Calculated properties

With HSE06-D3(BJ)//r2SCAN+rVV10, we obtain for the etch step (*Ge)(*GeH)2GeF + HF(g) + NH3(g) → (*GeH)2GeF2 + *GeH + NH3(g) (HF breaking the Ge-Ge back bond, with NH3 as the proton's relay) on H-terminated Ge(110) (one H per surface Ge atom) (A$_{cell}$ = 1.36 nm²) (remark: r2SCAN+rVV10 missed its lab check on barriers; a higher saddle may lie on the way; a lower path may exist; the saddle covers only a later part of the step; the saddle covers only part of the step) a reverse barrier (from the adsorbed products) of 0.92 eV.

With HSE06-D3(BJ)//r2SCAN+rVV10, we obtain for the reaction AsH2* → AsH* + H* (decomposition of an adsorbed fragment; the group's H moves to a surface Si atom that is two bonds from its site, and its As atom bonds to a surface Ge atom that is two bonds from its site) at the two atoms of one dimer (Si-AsH2 and Si-H) on otherwise clean pseudomorphic Si$_{0.5}$Ge$_{0.5}$(001)-2×1 on Si (−2.0% in-plane strain) (in-plane supercell area 2.36 nm²) (remark: r2SCAN+rVV10 missed its lab check on barriers; a state with two lone dangling bonds may have a lower, spin-polarized form; its electronic state is in doubt; one random arrangement of the alloy; the reference surface relaxed to a lower form) a reverse barrier of 0.91 eV.

With HSE06-D3(BJ)//r2SCAN+rVV10 with a CCSD(T) cluster correction, we obtain for the reaction BH3(g) → BH2* + H* (dissociative adsorption) at the two atoms of one dimer (bare Si and bare Si) on otherwise Br-covered Si(001)-2×1 (2.36 nm² cell) (remark: r2SCAN+rVV10 missed its lab check on barriers; a higher saddle may lie on the way; the saddle covers only a later part of the step; the saddle covers only part of the step) a reverse barrier of 0.10 eV.

Calculations on the reaction NH2* + H2S → SH* + NH3 (surface group's replacement) on GaN (10-10) surface, NH$_{2}$:Ga = 1:1 and H:N = 1:1 in the top layer, NH$_{2}$ on Ga and H on N (in-plane supercell area 0.99 nm²) with rev-vdW-DF2//r2SCAN+rVV10 (remark: not checked against measurements; a higher saddle may lie on the way; the saddle covers only a later part of the step; the saddle covers only part of the step) yield a reverse barrier (from the adsorbed products) of 1.26 eV.